First-principles data

We ran hybrid DFT (HSE06) on thiospinel CuPt₂S₄ (non-spin-polarized) and found that its theoretical band gap is 0.00 eV.
When Ruddlesden-Popper Sr3Fe2O6 (I4/mmm) is calculated with hybrid DFT (HSE06), the theoretical band gap is 3.23 eV.
When Sc5ZrN4 (Cm) is calculated with DFT (PBEsol), the theoretical band gap is 0.00 eV.
When Mg₅Hf₃ (P6̄m2, hexagonal) is calculated with r²SCAN+rVV10, the theoretical band gap is 0.00 eV.